{"compound": "Cd3Hg2Zn3S8", "space_group": "P3m1", "system": "-2% biaxial strain in the (0001) plane", "method": "r2SCAN0", "calculated VBM–CBM gap [eV]": 2.47}
{"compound": "BaPdGa", "space_group": "No. 129", "method": "HSE06", "calculated VBM–CBM gap [eV]": 0.00}
{"compound": "CsClF6", "space_group": "R-3m", "method": "r2SCAN", "calculated VBM–CBM gap [eV]": 3.50}
{"compound": "CaTeO4", "space_group": "P2/c", "method": "DD-PBE0+SOC", "calculated VBM–CBM gap [eV]": 4.93}